Computed values

With HSE06 hybrid DFT, we obtain for ordered Cd<sub>0.5</sub>Zn<sub>0.25</sub>Hg<sub>0.25</sub>Se [#7] (remark: doubtful: it includes the strain energy of another functional's geometry) an enthalpy of mixing ΔH<sub>mix</sub> from the Pmn21 end members CdHgSe<sub>2</sub> and CdZnSe<sub>2</sub> of 4.311 meV atom⁻¹.